{"compound": "Mo monomer on a monolayer of Au strained pseudomorphically to Ru(0001)", "method": "PBEsol", "remark": "the same calculation in r2SCAN+rVV10 missed its lab check on metal adatoms; the added element's arrangement is assumed", "adsorption energy from the free atom (negative if bound) [eV]": -2.490}
{"compound": "a single Ru adatom on Cu(111) with a quarter monolayer of O", "method": "r2SCAN+rVV10", "remark": "this method missed its lab check on metal adatoms; the adatom is metastable, as it's lower once it enters or rearranges the surface; the added element's arrangement is assumed", "adsorption energy from the free atom (negative if bound) [eV]": -5.045}
{"compound": "Mo monomer on a monolayer of Cu strained pseudomorphically to Co(0001)", "method": "RPBE", "remark": "the same calculation in r2SCAN+rVV10 missed its lab check on metal adatoms; the added element's arrangement is assumed", "adsorption energy from the free atom (negative if bound) [eV]": -2.200}
{"compound": "a single Ag adatom on W(110)", "method": "PBEsol", "remark": "the same calculation in r2SCAN+rVV10 missed its lab check on metal adatoms", "adsorption energy from the free atom (negative if bound) [eV]": -3.121}
{"compound": "isolated Cu adatom on Rh(111) under 1.5% biaxial compressive strain", "method": "RPBE", "remark": "the same calculation in r2SCAN+rVV10 missed its lab check on metal adatoms", "adsorption energy from the free atom (negative if bound) [eV]": -2.573}
{"compound": "isolated Mo adatom on Ta(110) whose top layer contains Si at a fraction of 1/4", "method": "RPBE", "remark": "the same calculation in r2SCAN+rVV10 missed its lab check on metal adatoms; the added element's arrangement is assumed", "adsorption energy from the free atom (negative if bound) [eV]": -5.042}
{"compound": "Mo_1 on Ti(0001)", "method": "RPBE", "remark": "the same calculation in r2SCAN+rVV10 missed its lab check on metal adatoms; functionals disagree on its spin", "adsorption energy from the free atom (negative if bound) [eV]": -4.189}
{"compound": "Mo_1 on Al(110)", "method": "RPBE", "remark": "the same calculation in r2SCAN+rVV10 missed its lab check on metal adatoms; the adatom is metastable, as it's lower once it enters or rearranges the surface", "adsorption energy from the free atom (negative if bound) [eV]": -4.309}
{"compound": "Cl_1 on Ir(111)", "method": "r2SCAN+rVV10", "remark": "not checked against measurements", "adsorption energy from the free atom (negative if bound) [eV]": -3.189}
{"compound": "Ir_1 on Mo(110)", "method": "RPBE", "remark": "the same calculation in r2SCAN+rVV10 missed its lab check on metal adatoms", "adsorption energy from the free atom (negative if bound) [eV]": -6.699}
{"compound": "Hf_1 on clean TiN(100)", "method": "r2SCAN+rVV10", "remark": "this method missed its lab check on metal adatoms; the program warned about an electronic state", "adsorption energy from the free atom (negative if bound) [eV]": -3.868}